Simulation summary

amorphous oxide of Ga and Zn in the atomic ratio 1:1, O atom (bonded to 2 Ga and 1 Zn; 3.24 Å from the defect) at interstitial H (charge -1; as a hydroxyl; nearest metals Zn at 2.2 Å, Zn at 2.5 Å, Ga at 2.7 Å, Ga at 2.8 Å and Ga at 3.0 Å) / r²SCAN (remark: not checked against measurements; a learned potential made the glass; metals trap two of the electrons; without the cell's charged background, about 0.2 eV higher per unit of positive charge; with the core hole its sign may differ) / initial-state ΔBE(O 1s) vs. the O mean in the defect-free film 0.14 eV / change in the atom's initial-state O 1s binding energy on introducing the defect 0.00 eV
a-InGaZnO$_{4}$, O atom (neighbours Ga at 1.82 Å (which has 4 O), Ga at 1.86 Å (4 O), In at 2.23 Å (6 O); 2.54 Å from the defect) at an O vacancy with one H 2.3 Å away (charge +1; as H on metal; the missing O was bonded to 1 In, 1 Ga and 2 Zn; the metals nearest to the vacant site are Ga at 2.0 Å, Zn at 2.2 Å, Zn at 2.4 Å, In at 3.0 Å and Ga at 3.1 Å) / r²SCAN (remark: not checked against measurements; a learned potential made the glass; without the cell's charged background, about 0.2 eV higher per unit of positive charge; with the core hole its sign may differ) / initial-state ΔBE(O 1s) vs. the O mean in the defect-free film 0.38 eV / change in the atom's initial-state O 1s binding energy on introducing the defect 0.66 eV
amorphous In-Ga-Zn oxide (In:Ga:Zn = 2:1:3), O atom (bonded to 2 In and 1 Zn; 3.75 Å from the defect) at an O vacancy holding two H (charge +2; as one H on metal and a hydroxyl; the missing O was bonded to 4 In; nearest metals In at 2.2 Å, In at 2.2 Å, In at 2.5 Å, Zn at 3.0 Å and In at 3.1 Å) / r²SCAN (remark: not checked against measurements; a learned potential made the glass; includes a lasting rearrangement of the glass; without the cell's charged background, about 0.2 eV higher per unit of positive charge; with the core hole its sign may differ) / initial-state ΔBE(O 1s) vs. the O mean in the defect-free film -0.31 eV / change in the atom's initial-state O 1s binding energy on introducing the defect 0.20 eV
amorphous oxide of In and Zn in the atomic ratio 1:2, O atom (bonded to 2 In and 2 Zn; 3.92 Å from the defect) at an O vacancy holding two H (charge +2; as one H on metal and a hydroxyl; the missing O was bonded to 2 In and 2 Zn; nearest metals Zn at 1.9 Å, In at 2.4 Å, Zn at 2.7 Å, In at 2.7 Å and Zn at 3.1 Å) / r²SCAN (remark: not checked against measurements; a learned potential made the glass; without the cell's charged background, about 0.2 eV higher per unit of positive charge; with the core hole its sign may differ) / initial-state ΔBE(O 1s) vs. the O mean in the defect-free film -0.03 eV / change in the atom's initial-state O 1s binding energy on introducing the defect -0.17 eV
amorphous oxide of In and Zn in the atomic ratio 5:1, O atom (bonded to 4 In; 3.37 Å from the defect) at an O vacancy (charge +2; the missing O was bonded to 4 In; nearest metals In at 2.1 Å, In at 2.4 Å, In at 2.6 Å, In at 3.1 Å and In at 3.1 Å) / r²SCAN (remark: not checked against measurements; a learned potential made the glass; without the cell's charged background, about 0.2 eV higher per unit of positive charge; with the core hole its sign may differ) / initial-state ΔBE(O 1s) vs. the O mean in the defect-free film -0.03 eV / change in the atom's initial-state O 1s binding energy on introducing the defect 0.28 eV
amorphous oxide of Ga and Zn in the atomic ratio 1:2, O atom (bonded to 1 Ga and 3 Zn; to 1 Ga and 2 Zn without the defect; 3.42 Å from the defect) at an O vacancy (charge +2; the missing O was bonded to 1 Ga and 2 Zn; nearest metals Zn at 1.7 Å, Ga at 2.6 Å, Zn at 3.1 Å, Zn at 3.2 Å and Ga at 3.3 Å) / r²SCAN (remark: not checked against measurements; a learned potential made the glass; without the cell's charged background, about 0.2 eV higher per unit of positive charge; with the core hole its sign may differ) / initial-state ΔBE(O 1s) vs. the O mean in the defect-free film -0.48 eV / change in the atom's initial-state O 1s binding energy on introducing the defect -0.45 eV
amorphous oxide of Ga and Zn in the atomic ratio 2:1, O atom (bonded to 3 Ga; 2.88 Å from the defect) at interstitial H (charge -1; as H on metal; nearest metals Ga at 1.6 Å, Zn at 2.1 Å, Zn at 2.8 Å, Ga at 2.9 Å and Zn at 3.5 Å) / r²SCAN (remark: not checked against measurements; a learned potential made the glass; usually not the lowest form at this charge; includes a lasting rearrangement of the glass; without the cell's charged background, about 0.2 eV higher per unit of positive charge; with the core hole its sign may differ) / initial-state ΔBE(O 1s) vs. the O mean in the defect-free film 0.45 eV / change in the atom's initial-state O 1s binding energy on introducing the defect -0.36 eV
amorphous indium gallium zinc oxide with an atomic ratio of In:Ga:Zn = 10:1:1, O vacancy holding one H (charge +1) / r²SCAN (remark: not checked against measurements; a learned potential made the glass; without the cell's charged background, about 0.2 eV higher per unit of positive charge; with the core hole its sign may differ; some sites aren't minima in HSE06) / average over 21 defect sites of the mean initial-state O 1s core-level binding-energy shift of O atoms within 4 Å of the defect, relative to the same atoms without the defect 0.11 eV / initial-state O 1s BE shift (avg. over O within 4 Å of the defect vs. same atoms without it, min. of 21 sites) -0.05 eV / highest of 21 per-site averages of the initial-state O 1s XPS binding energy shift for oxygen within 4 Å of the defect, with respect to the same atoms in its absence 0.19 eV
amorphous In-Ga oxide (In:Ga = 2:1), O atom (bonded to 3 In and 1 Ga; 2.78 Å from the defect) at interstitial H (charge -1; as a hydroxyl; nearest metals Ga at 2.4 Å, In at 2.5 Å, In at 2.7 Å, In at 2.7 Å and In at 2.8 Å) / r²SCAN (remark: not checked against measurements; a learned potential made the glass; metals trap two of the electrons, and in HSE06 such forms are almost never as stable as charge +1; without the cell's charged background, about 0.2 eV higher per unit of positive charge; with the core hole its sign may differ) / initial-state ΔBE(O 1s) vs. the O mean in the defect-free film 0.05 eV / change in the atom's initial-state O 1s binding energy on introducing the defect 0.11 eV
amorphous indium gallium zinc oxide with an atomic ratio of In:Ga:Zn = 1:1:2, O atom (neighbours Ga at 1.87 Å (which has 4 O), Zn at 2.00 Å (4 O), In at 2.04 Å (4 O); 2.48 Å from the defect) at an O vacancy (charge +2; the missing O was bonded to 1 In, 1 Ga and 1 Zn; nearest metals In at 2.2 Å, Ga at 2.3 Å, Zn at 2.4 Å, Zn at 3.2 Å and Zn at 3.3 Å) / r²SCAN (remark: not checked against measurements; a learned potential made the glass; without the cell's charged background, about 0.2 eV higher per unit of positive charge; with the core hole its sign may differ) / initial-state ΔBE(O 1s) vs. the O mean in the defect-free film 0.42 eV / change in the atom's initial-state O 1s binding energy on introducing the defect 0.75 eV
amorphous indium gallium zinc oxide with an atomic ratio of In:Ga:Zn = 3:1:1, O atom (bonded to 3 In and 1 Zn; 2.55 Å from the defect) at an O vacancy holding one H (charge +1; as H on metal; the missing O was bonded to 2 In and 2 Zn; nearest metals Zn at 1.9 Å, Zn at 1.9 Å, In at 2.1 Å, In at 2.5 Å and Zn at 3.7 Å) / r²SCAN (remark: not checked against measurements; a learned potential made the glass; without the cell's charged background, about 0.2 eV higher per unit of positive charge; with the core hole its sign may differ) / initial-state ΔBE(O 1s) vs. the O mean in the defect-free film 0.18 eV / change in the atom's initial-state O 1s binding energy on introducing the defect 0.24 eV
a-Ga$_{2}$O$_{3}$, O atom (bonded to 3 Ga; 2.21 Å from the defect) at an O vacancy holding two H (charge +2; as one H on metal and a hydroxyl; the missing O was bonded to 3 Ga; nearest metals Ga at 1.8 Å, Ga at 1.9 Å, Ga at 2.3 Å, Ga at 3.0 Å and Ga at 3.7 Å) / r²SCAN (remark: not checked against measurements; a learned potential made the glass; without the cell's charged background, about 0.2 eV higher per unit of positive charge; with the core hole its sign may differ) / initial-state ΔBE(O 1s) vs. the O mean in the defect-free film 0.73 eV / change in the atom's initial-state O 1s binding energy on introducing the defect 0.27 eV
amorphous oxide of In and Zn in the atomic ratio 1:1, O atom (bonded to 2 In and 2 Zn; 3.53 Å from the defect) at an O vacancy (charge +2; the missing O was bonded to 1 In and 2 Zn; nearest metals Zn at 2.0 Å, In at 2.1 Å, Zn at 2.4 Å, Zn at 3.4 Å and Zn at 3.4 Å) / r²SCAN (remark: not checked against measurements; a learned potential made the glass; includes a lasting rearrangement of the glass; without the cell's charged background, about 0.2 eV higher per unit of positive charge; with the core hole its sign may differ) / initial-state ΔBE(O 1s) vs. the O mean in the defect-free film 0.29 eV / change in the atom's initial-state O 1s binding energy on introducing the defect 0.24 eV
amorphous indium gallium zinc oxide with an atomic ratio of In:Ga:Zn = 1:2:1, O atom (bonded to 1 In and 2 Ga; 3.22 Å from the defect) at interstitial H (charge -1; as a hydroxyl; nearest metals Ga at 2.3 Å, Ga at 2.4 Å, In at 2.5 Å, Ga at 2.6 Å and In at 2.9 Å) / r²SCAN (remark: not checked against measurements; a learned potential made the glass; metals trap two of the electrons, and in HSE06 such forms are almost never as stable as charge +1; includes a lasting rearrangement of the glass; without the cell's charged background, about 0.2 eV higher per unit of positive charge; with the core hole its sign may differ) / initial-state ΔBE(O 1s) vs. the O mean in the defect-free film 0.39 eV / change in the atom's initial-state O 1s binding energy on introducing the defect -0.18 eV
amorphous In-Ga oxide (In:Ga = 1:2), O atom (bonded to 2 In and 2 Ga; 3.51 Å from the defect) at an O vacancy (charge +2; the missing O was bonded to 3 In and 1 Ga; nearest metals In at 2.3 Å, In at 2.3 Å, Ga at 2.5 Å, In at 2.9 Å and Ga at 3.6 Å) / r²SCAN (remark: not checked against measurements; a learned potential made the glass; includes a lasting rearrangement of the glass; without the cell's charged background, about 0.2 eV higher per unit of positive charge; with the core hole its sign may differ) / initial-state ΔBE(O 1s) vs. the O mean in the defect-free film 0.25 eV / change in the atom's initial-state O 1s binding energy on introducing the defect 0.26 eV
amorphous indium gallium zinc oxide with an atomic ratio of In:Ga:Zn = 3:2:1, O atom (bonded to 2 In and 1 Ga; 2.86 Å from the defect) at an O vacancy holding one H (charge +1; as H on metal; the missing O was bonded to 1 In, 1 Ga and 1 Zn; nearest metals Ga at 1.8 Å, Zn at 1.9 Å, In at 2.3 Å, Ga at 3.2 Å and Ga at 3.5 Å) / r²SCAN (remark: not checked against measurements; a learned potential made the glass; without the cell's charged background, about 0.2 eV higher per unit of positive charge; with the core hole its sign may differ) / initial-state ΔBE(O 1s) vs. the O mean in the defect-free film 0.04 eV / change in the atom's initial-state O 1s binding energy on introducing the defect 0.08 eV
amorphous oxide of In and Ga in the atomic ratio 3:1, O atom (bonded to 3 In and 1 Ga; 3.37 Å from the defect) at an O vacancy holding one H (charge +1; as H on metal; the missing O was bonded to 3 In and 1 Ga; nearest metals Ga at 1.8 Å, In at 2.2 Å, In at 2.3 Å, In at 2.8 Å and Ga at 3.4 Å) / r²SCAN (remark: not checked against measurements; a learned potential made the glass; without the cell's charged background, about 0.2 eV higher per unit of positive charge; with the core hole its sign may differ) / initial-state ΔBE(O 1s) vs. the O mean in the defect-free film 0.26 eV / change in the atom's initial-state O 1s binding energy on introducing the defect 0.12 eV
amorphous oxide of In and Ga in the atomic ratio 1:1, O atom (bonded to 1 In and 2 Ga; to 2 In and 2 Ga without the defect; 3.07 Å from the defect) at interstitial H (charge -1; as H on metal; nearest metals Ga at 1.5 Å, In at 2.3 Å, Ga at 3.2 Å, In at 3.3 Å and Ga at 3.3 Å) / r²SCAN (remark: not checked against measurements; a learned potential made the glass; usually not the lowest form at this charge; without the cell's charged background, about 0.2 eV higher per unit of positive charge; with the core hole its sign may differ) / initial-state ΔBE(O 1s) vs. the O mean in the defect-free film 0.50 eV / change in the atom's initial-state O 1s binding energy on introducing the defect 0.03 eV
amorphous In-Ga-Zn oxide (In:Ga:Zn = 1:3:2), O atom (bonded to 1 Ga and 3 Zn; 3.95 Å from the defect) at an O vacancy holding one H (charge +1; as H on metal; the missing O was bonded to 2 Ga and 1 Zn; nearest metals Ga at 1.8 Å, Zn at 2.0 Å, Ga at 2.8 Å, Zn at 3.3 Å and Ga at 3.5 Å) / r²SCAN (remark: not checked against measurements; a learned potential made the glass; includes a lasting rearrangement of the glass; without the cell's charged background, about 0.2 eV higher per unit of positive charge; with the core hole its sign may differ) / initial-state ΔBE(O 1s) vs. the O mean in the defect-free film 0.28 eV / change in the atom's initial-state O 1s binding energy on introducing the defect -0.02 eV
amorphous In-Ga-Zn oxide (In:Ga:Zn = 2:3:1), O atom (bonded to 2 In and 1 Ga; 2.17 Å from the defect) at an O vacancy holding two H (charge +2; as one H on metal and a hydroxyl; the missing O was bonded to 2 In and 1 Ga; nearest metals Ga at 1.8 Å, In at 2.1 Å, In at 2.5 Å, Ga at 2.9 Å and Zn at 3.1 Å) / r²SCAN (remark: not checked against measurements; a learned potential made the glass; without the cell's charged background, about 0.2 eV higher per unit of positive charge; with the core hole its sign may differ) / initial-state ΔBE(O 1s) vs. the O mean in the defect-free film -0.30 eV / change in the atom's initial-state O 1s binding energy on introducing the defect 0.13 eV
amorphous indium gallium zinc oxide with an atomic ratio of In:Ga:Zn = 3:1:2, O atom (bonded to 1 In, 1 Ga and 2 Zn; 2.90 Å from the defect) at an O vacancy holding two H (charge 0; as two H on metals; the missing O was bonded to 1 In and 2 Zn; nearest metals Zn at 2.0 Å, In at 2.0 Å, Zn at 2.3 Å, In at 3.2 Å and Ga at 3.5 Å) / r²SCAN (remark: not checked against measurements; a learned potential made the glass; with the core hole its sign may differ) / initial-state ΔBE(O 1s) vs. the O mean in the defect-free film 0.57 eV / change in the atom's initial-state O 1s binding energy on introducing the defect 0.18 eV
amorphous In-Ga-Zn oxide (In:Ga:Zn = 4:1:1), O atom (bonded to 3 In; to 3 In and 1 Zn without the defect; 2.28 Å from the defect) at an O vacancy (charge +2; the missing O was bonded to 3 In; nearest metals In at 2.3 Å, In at 2.4 Å, In at 2.8 Å, In at 3.6 Å and In at 3.6 Å) / r²SCAN (remark: not checked against measurements; a learned potential made the glass; includes a lasting rearrangement of the glass; without the cell's charged background, about 0.2 eV higher per unit of positive charge; with the core hole its sign may differ) / initial-state ΔBE(O 1s) vs. the O mean in the defect-free film -0.13 eV / change in the atom's initial-state O 1s binding energy on introducing the defect 0.34 eV
amorphous oxide of In and Ga in the atomic ratio 1:5, O atom (bonded to 1 In and 2 Ga; 2.66 Å from the defect) at an O vacancy holding two H (charge 0; as two H on metals; the missing O was bonded to 1 In and 2 Ga; nearest metals Ga at 2.0 Å, In at 2.0 Å, Ga at 2.4 Å, Ga at 3.0 Å and Ga at 3.2 Å) / r²SCAN (remark: not checked against measurements; a learned potential made the glass; with the core hole its sign may differ) / initial-state ΔBE(O 1s) vs. the O mean in the defect-free film -0.49 eV / change in the atom's initial-state O 1s binding energy on introducing the defect 0.07 eV
amorphous oxide of In and Zn in the atomic ratio 1:3, O atom (bonded to 4 Zn; 3.47 Å from the defect) at interstitial H (charge -1; as H on metal; nearest metals Zn at 1.6 Å, Zn at 1.7 Å, Zn at 2.8 Å, Zn at 3.1 Å and Zn at 3.2 Å) / r²SCAN (remark: not checked against measurements; a learned potential made the glass; usually not the lowest form at this charge; includes a lasting rearrangement of the glass; without the cell's charged background, about 0.2 eV higher per unit of positive charge; with the core hole its sign may differ) / initial-state ΔBE(O 1s) vs. the O mean in the defect-free film -0.03 eV / change in the atom's initial-state O 1s binding energy on introducing the defect -0.04 eV
amorphous indium gallium zinc oxide with an atomic ratio of In:Ga:Zn = 1:4:1, O atom (bonded to 2 Ga and 1 Zn; 3.97 Å from the defect) at interstitial H (charge -1; as a hydroxyl; nearest metals Zn at 2.7 Å, In at 2.7 Å, In at 3.1 Å, Zn at 3.2 Å and Ga at 3.3 Å) / r²SCAN (remark: not checked against measurements; a learned potential made the glass; metals trap two of the electrons, and in HSE06 such forms are almost never as stable as charge +1; without the cell's charged background, about 0.2 eV higher per unit of positive charge; with the core hole its sign may differ) / initial-state ΔBE(O 1s) vs. the O mean in the defect-free film 0.46 eV / change in the atom's initial-state O 1s binding energy on introducing the defect 0.00 eV
amorphous indium gallium zinc oxide with an atomic ratio of In:Ga:Zn = 1:3:6, O atom (bonded to 1 In and 3 Zn; 3.35 Å from the defect) at an O vacancy holding two H (charge 0; as two H on metals; the missing O was bonded to 1 Ga and 3 Zn; nearest metals Ga at 1.6 Å, Zn at 2.1 Å, Zn at 2.2 Å, Zn at 2.7 Å and Zn at 3.4 Å) / r²SCAN (remark: not checked against measurements; a learned potential made the glass; with the core hole its sign may differ) / initial-state ΔBE(O 1s) vs. the O mean in the defect-free film -0.20 eV / change in the atom's initial-state O 1s binding energy on introducing the defect 0.09 eV
amorphous oxide of Ga and Zn in the atomic ratio 5:1, O atom (bonded to 3 Ga; 2.85 Å from the defect) at an O vacancy (charge 0; the missing O was bonded to 3 Ga; nearest metals Ga at 1.5 Å, Ga at 1.7 Å, Ga at 2.9 Å, Ga at 3.0 Å and Zn at 3.5 Å) / r²SCAN (remark: not checked against measurements; a learned potential made the glass; with the core hole its sign may differ) / initial-state ΔBE(O 1s) vs. the O mean in the defect-free film -0.46 eV / change in the atom's initial-state O 1s binding energy on introducing the defect -0.12 eV
amorphous oxide of In and Zn in the atomic ratio 2:1, O atom (bonded to 4 In; 2.59 Å from the defect) at interstitial H (charge -1; as H on metal; nearest metals In at 1.8 Å, In at 1.8 Å, In at 3.2 Å, In at 3.5 Å and In at 3.6 Å) / r²SCAN (remark: not checked against measurements; a learned potential made the glass; usually not the lowest form at this charge; includes a lasting rearrangement of the glass; without the cell's charged background, about 0.2 eV higher per unit of positive charge; with the core hole its sign may differ) / initial-state ΔBE(O 1s) vs. the O mean in the defect-free film 0.18 eV / change in the atom's initial-state O 1s binding energy on introducing the defect 0.03 eV
amorphous Ga-Zn oxide (Ga:Zn = 1:5), O atom (bonded to 1 Ga and 3 Zn; 2.76 Å from the defect) at an O vacancy with one H 2.8 Å away (charge -1; as H on metal; the missing O was bonded to 1 Ga and 2 Zn; the metals nearest to the vacant site are Zn at 1.5 Å, Ga at 1.6 Å, Zn at 1.9 Å, Zn at 3.2 Å and Zn at 3.5 Å) / r²SCAN (remark: not checked against measurements; a learned potential made the glass; metals trap two of the electrons, and in HSE06 such forms are almost never as stable as charge +1; without the cell's charged background, about 0.2 eV higher per unit of positive charge; with the core hole its sign may differ) / initial-state ΔBE(O 1s) vs. the O mean in the defect-free film 0.00 eV / change in the atom's initial-state O 1s binding energy on introducing the defect -0.24 eV
amorphous oxide of In and Zn in the atomic ratio 1:5, O atom (bonded to 1 In and 3 Zn; 3.42 Å from the defect) at interstitial H (charge -1; as a hydroxyl; nearest metals Zn at 2.4 Å, Zn at 2.4 Å, In at 2.6 Å, Zn at 2.7 Å and In at 2.9 Å) / r²SCAN (remark: not checked against measurements; a learned potential made the glass; it may ionize in a larger cell; metals trap two of the electrons, and in HSE06 such forms are almost never as stable as charge +1; without the cell's charged background, about 0.2 eV higher per unit of positive charge; with the core hole its sign may differ) / initial-state ΔBE(O 1s) vs. the O mean in the defect-free film -0.34 eV / change in the atom's initial-state O 1s binding energy on introducing the defect -0.07 eV
a-In$_{2}$O$_{3}$, O atom (bonded to 3 In; to 4 In without the defect; 1.86 Å from the defect) at interstitial H (charge +1; as a hydroxyl; nearest metals In at 2.4 Å, In at 2.6 Å, In at 2.7 Å, In at 2.9 Å and In at 3.0 Å) / r²SCAN (remark: not checked against measurements; a learned potential made the glass; without the cell's charged background, about 0.2 eV higher per unit of positive charge; with the core hole its sign may differ) / initial-state ΔBE(O 1s) vs. the O mean in the defect-free film 0.08 eV / change in the atom's initial-state O 1s binding energy on introducing the defect 0.15 eV
amorphous indium gallium zinc oxide with an atomic ratio of In:Ga:Zn = 5:1:6, O atom (bonded to 1 In and 3 Zn; 3.30 Å from the defect) at an O vacancy with one H 2.4 Å away (charge -1; as H on metal; the missing O was bonded to 1 In and 2 Zn; the metals nearest to the vacant site are Zn at 1.5 Å, Zn at 1.6 Å, In at 2.4 Å, Zn at 2.8 Å and Zn at 2.9 Å) / r²SCAN (remark: not checked against measurements; a learned potential made the glass; it may ionize in a larger cell; metals trap two of the electrons, and in HSE06 such forms are almost never as stable as charge +1; without the cell's charged background, about 0.2 eV higher per unit of positive charge; with the core hole its sign may differ) / initial-state ΔBE(O 1s) vs. the O mean in the defect-free film -0.23 eV / change in the atom's initial-state O 1s binding energy on introducing the defect -0.01 eV